DFT results

r2SCAN gives an O atom (bonded to 1 In, 1 Ga and 2 Zn; to 1 In, 1 Ga and 1 Zn without the defect; 3.41 Å from the defect) at interstitial H (charge +1; as a hydroxyl; nearest metals Ga at 2.3 Å, Zn at 2.6 Å, Zn at 2.9 Å, Zn at 3.6 Å and Zn at 3.6 Å) in low-density a-InGaZnO4 (ρ = 5.53 g/cm³) (remark: such values missed their lab check; a learned potential made the glass; includes a lasting rearrangement of the glass) a quadrupole coupling C_Q of ¹⁷O of -2.88 MHz and a field-gradient asymmetry η of 0.64.
HSE06 on r2SCAN geometries predicts that an O atom (bonded to 1 Ga and 3 Zn; 3.64 Å from the defect) at an O vacancy (charge 0; the missing O was bonded to 2 In and 1 Ga; nearest metals Ga at 1.5 Å, In at 1.8 Å, In at 2.5 Å, Ga at 3.4 Å and Zn at 3.5 Å) in amorphous mixed oxide of indium, gallium and zinc in the atomic proportions 3:1:2 (remark: such values missed their lab check; a learned potential made the glass) has a quadrupole coupling C_Q of ¹⁷O of 0.93 MHz.